According to PBEsol on HSE06 geometries, S_Si-Pt_Si in Si-I (charge -1, spin 1/2, about Cs symmetry, nucleus: Pt with 4 Si at 2.35 to 2.79 Å and 1 S at 2.40 Å, part of the defect and with the most spin) (remark: transition-metal guests' couplings missed their lab check; this charge is never the stable one; the orbital term is left out, and may be large) has an axial ¹⁹⁵Pt hyperfine coupling b (A∥ = a + 2b) of 187 MHz.